Calculated properties

Calculations on Mg3Pb3SSe5 [P3m1, no. 156] (under +3% shear between [0001] and [1-100]) with r²SCAN yield a total energy per atom referenced to zero strain of 2.835 meV/atom and a shear component of the stress tensor of 1.248 GPa. Calculations on NiCr4InSe8 [F-43m, no. 216] (+2.25% [001] uniaxial strain, lateral dimensions fixed) with MACE-MPA-0 (machine-learned potential) yield a total energy per atom referenced to zero strain of 2.835 meV/atom and an applied uniaxial stress (σ > 0 for tension) of 1.866 GPa. With GGA-PBEsol, we obtain for Zn7Pt [Fm-3m, no. 225] (+1.5% biaxial strain in (110), no Poisson relaxation) (remark: doubtful) a total energy per atom referenced to zero strain of 4.375 meV/atom. Calculations on FeY2C2 [C2/m, no. 12] (+3% biaxial strain in (001), no Poisson relaxation) with PET-OMat-S (machine-learned potential) yield a total energy per atom referenced to zero strain of 22.73 meV/atom and an average in-plane stress (σxx + σyy)/2 (tensile > 0) of 7.262 GPa. Calculations on In2HfSiO7 [Cm] (+1.6% uniaxial strain along [001], other dimensions held) with GGA-PBEsol yield a total energy per atom referenced to zero strain of 1.354 meV/atom and an applied uniaxial stress (σ > 0 for tension) of 2.527 GPa. Calculations on Ge3Si [P2_1/m, no. 11] (+1% biaxial strain parallel to (001)) with GGA-PBEsol yield a total energy per atom referenced to zero strain of 2.086 meV/atom and an average in-plane stress (σxx + σyy)/2 (tensile > 0) of 1.597 GPa. With r²SCAN, we obtain for Cu2CdGeTe4 [I-4] (-1.5% biaxial strain in the (001) plane) a total energy per atom referenced to zero strain of 2.683 meV/atom and an average in-plane stress (σxx + σyy)/2 (tensile > 0) of -0.976 GPa. With SevenNet-0 (machine-learned potential), we obtain for Ir6NbTa [P-6m2, no. 187] (+1.5% biaxial strain parallel to (0001)) a total energy per atom referenced to zero strain of 4.982 meV/atom and an average in-plane stress (σxx + σyy)/2 (tensile > 0) of 3.304 GPa.